DFT results

Crystal, Symmetry, Case, Functional, Remark, Result, expt.
L10 CoPt(110) surface, P4/mmm, 7.6 Å thick, GGA-PBE, -, WF 5.06 eV, -
KAlTe2(101) surface, I4/mcm, 8.0 Å thick, PET-MAD-S 1.6 (machine-learned potential), -, γ_surf 0.36 J m⁻², -
Ti2TaVGe2Si6, C2, -, TPSS, -, D(E) averaged from about 0.4 eV below to about 0.4 eV above EF 0.323 states/eV per atom, -
wurtzite ZnS, P63mc, "(10-10) surface, 9.8 Å film", HSE06@PBE, -, calculated band gap 3.46 eV, "bulk ZnS (2H, P63mc): band gap 3.91 eV (2 K, gap at Gamma)"
W3MoSe8, Imm2, "In substituting for W (site 2 of 2), 1 in 6", HSEsol, doubtful, net spin magnetization integrated over the cell 1 μ_B, -
AgMg2GaS4, Pmn21, "Au_Ag defect, 1 of 4 replaced", GGA-PBEsol, -, lattice parameter a 7.987 Å; unit-cell parameter b 6.737 Å; unit cell dimension c 6.459 Å; avg. dopant–NN distance (4 neighbors) 2.508 Å; change in average atomic volume -0.222 %, -
Ga4As3Sb, Amm2, -, optB88-vdW, "doubtful: the k-points may have missed a band edge, or a crossing of bands", calculated electronic gap between occupied and empty levels 0.015 eV, -
Ti2CN, R-3m, "P_N defect, dopant: P, 14.3%", MS2, -, D(E) averaged from about 0.4 eV below to about 0.4 eV above EF 0.313 states/eV per atom, -
FeB-type TiSi, Pnma, -, WC, -, D(E) averaged from about 0.4 eV below to about 0.4 eV above EF 0.425 states/eV per atom, -
zinc-blende ZnO(110) surface, -, 6.5 Å thick, SevenNet-l3i5 (machine-learned potential), -, γ_surf 0.88 J m⁻², -
CaCdS2O8(010) surface, Amm2, 3.5 Å thick, GGA-PBEsol, -, calculated band gap 3.20 eV, -
monoclinic InGaO3(001) surface, C2/m, 11.8 Å thick, PET-MAD-S 1.6 (machine-learned potential), -, γ_surf 1.58 J m⁻², -
Zn4SSeTe2, P-42m, -, r2SCAN+rVV10, -, calculated largest gap near EF 1.407 eV; calculated electronic gap between occupied and empty levels 1.407 eV, -
SiO2, C2, "V_Si[0] defect (site 2 of 3), O-rich limit, 24-atom supercell", PBE+D3, doubtful: it includes the strain energy of another functional's geometry, formation energy 7.65 eV, -
HfZrSnS6, -, sheet, HSEsol, -, IP 7.13 eV, -
Ti3Ni3Cd2Si, Amm2, -, GGA-PBEsol, -, mass density 7.332 g cm⁻³; average nearest-neighbor distance 2.446 Å; lattice parameter a 3.133 Å; unit-cell parameter b 11.93 Å; unit cell dimension c 6.941 Å; average distance d_avg from Cd to the 12 nearest atoms 2.837 Å, -